Calculated properties

compound; symmetry; case; theory; remark; surface energy γ [J/m²]; observed
Mn2FeB2; P4/mbm; (101)-oriented surface, thickness t = 7.7 Å; PBEsol; -; 3.51; -
In6Ga2Bi; C2/m; (010)-oriented surface, thickness t = 9.4 Å; r²SCAN; doubtful: it includes the strain energy of another functional's geometry; 0.35; -
NpSi; Cmcm; (001)-oriented surface, thickness t = 10.2 Å; r²SCAN; -; 1.44; -
CoPd; P-3m1; (10-10)-oriented surface, thickness t = 4.6 Å; WC; doubtful: it includes the strain energy of another functional's geometry; 2.25; -
Y3ZnAl2; P-3m1; (10-10)-oriented surface, thickness t = 4.4 Å; r²SCAN; -; 1.25; -
Ag4Zn2Ga5; C2/m; (110) surface, 8.7 Å film; HSE06; doubtful: it includes the strain energy of another functional's geometry; 0.64; -
Ti4CuAl3; R3m; (11-20) surface, 5.7 Å film; PBEsol; doubtful: the cells may differ in a second way, such as a distortion that only some of them made, so their differences needn't come from the stated change; 1.60; -
Pt3Cu4; C2/m; (001)-oriented surface, thickness t = 12.2 Å; r2SCAN+SOC; doubtful: it includes the strain energy of another functional's geometry; 2.09; -
BeZn3Se4; R3m; (11-20)-oriented surface, thickness t = 7.8 Å; HISS; doubtful: it includes the strain energy of another functional's geometry; 0.38; -
Y2Te3; Fddd; (010)-oriented surface, thickness t = 12.1 Å; r2SCAN+SOC; doubtful: it includes the strain energy of another functional's geometry; 0.39; -
LiAuH2; R-3m; (11-20) surface, 11.0 Å film; PET-OMat-S (machine-learned potential); -; 0.26; -
hexagonal CrSi2; -; (0001)-oriented surface, thickness t = 6.3 Å; LDA; doubtful: it includes the strain energy of another functional's geometry; 2.25; -
rock-salt InAs; -; (110)-oriented surface, thickness t = 12.0 Å; HSE06; doubtful: it includes the strain energy of another functional's geometry; 0.55; InAs (F-43m): surface energy 0.43 J/m² (single crystal, (110) face, indentation)
SrGeV2O8; C2/m; (100)-oriented surface, thickness t = 12.6 Å; TPSS; doubtful: it includes the strain energy of another functional's geometry; 1.71; -
Tl3AsSe3; R3m; (11-20)-oriented surface, thickness t = 9.8 Å; PBEsol; -; 0.26; -
BaSrGe3; Cmcm; (001)-oriented surface, thickness t = 4.2 Å; r²SCAN; -; 0.59; -
FePt2; I4/mmm; (001) surface, 11.3 Å film; rVV10; doubtful: it includes the strain energy of another functional's geometry; 1.63; -
La2Pt3PdSn2; P3m1; (11-20)-oriented surface, thickness t = 11.5 Å; r2SCAN+SOC; doubtful: it includes the strain energy of another functional's geometry; 1.12; -
GaAlP2; C2/m; (100) surface, 6.4 Å film; PBEsol; -; 0.85; -
Hf5TaC6; C2/m; (010) surface, 9.7 Å film; PBEsol; -; 3.80; -
GaTaO4; C2/m; (110)-oriented surface, thickness t = 10.8 Å; WC; doubtful: it includes the strain energy of another functional's geometry; 0.85; -
Fe3Co2; P4/mmm; (110)-oriented surface, thickness t = 5.9 Å; MEAM (force field); -; 2.43; -
tetragonal GdNbO4; -; (101)-oriented surface, thickness t = 9.4 Å; r²SCAN; -; 1.18; -
CsRbAuP; Ama2; (010)-oriented surface, thickness t = 15.2 Å; r²SCAN; -; 0.47; -
AuZn; P2_13; (001)-oriented surface, thickness t = 10.0 Å; r2SCAN+SOC; -; 0.91; -
SrTiO3; P21/m; (100) surface, 10.8 Å film; SevenNet-l3i5 (machine-learned potential); -; 0.81; -
Zr2PdH2; I4/mmm; (100)-oriented surface, thickness t = 6.3 Å; HSE06; doubtful: it includes the strain energy of another functional's geometry; 1.75; -
α-Rb2Te; Pnma; (001) surface, 10.9 Å film; HSE06; -; 0.18; -
OII-HfO2; -; (010)-oriented surface, thickness t = 9.9 Å; HSE06; -; 1.30; -
In2Ga2N3As; R3m; (11-20)-oriented surface, thickness t = 7.1 Å; r²SCAN; -; 0.83; -
ordered Mg0.5Zn0.5O; P4/nmm; (100)-oriented surface, thickness t = 9.0 Å; mBEEF; doubtful: it includes the strain energy of another functional's geometry; 1.88; -
Au2Zn3; P-3m1; (11-20)-oriented surface, thickness t = 8.6 Å; PBEsol; -; 0.97; -